Calculated properties

Q: What does r²SCAN give for orthorhombic SbVO4 [Cmc2_1] (using the SbNbO4 cell parameters)?
A: The mean nearest-neighbour (NN) spacing is 1.820 angstrom and the mean V-site bond distance (CN = 6) is 2.030 angstrom.

Q: What does GGA-PBEsol give for orthorhombic intermetallic Ti2Mo5Co [Pmmm] (+3% [100] uniaxial strain, lateral dimensions fixed)?
A: The mean nearest-neighbour (NN) spacing is 2.643 angstrom, the shortest bond length from Co to its first coordination sphere is 2.616 angstrom and the longest Co–X distance (X = first-shell neighbor) is 3.205 angstrom.

Task: estimate the r²SCAN result for orthorhombic Ti2Mo2CN [Imm2] (-4.5% biaxial strain in (100), no Poisson relaxation).
Answer: mean nearest-neighbour (NN) spacing 2.025 angstrom, shortest bond length from Ti to its first coordination sphere 2.001 angstrom and longest Ti–X distance (X = first-shell neighbor) 2.089 angstrom

Q: What does r²SCAN give for Ba3Zn2Sn4 [C2/m] (+2% biaxial strain in the (001) plane, other dimensions held)?
A: The mean nearest-neighbour (NN) spacing is 2.997 angstrom, the shortest bond length from Sn to its first coordination sphere is 2.674 angstrom and the longest Sn–X distance (X = first-shell neighbor) is 2.951 angstrom.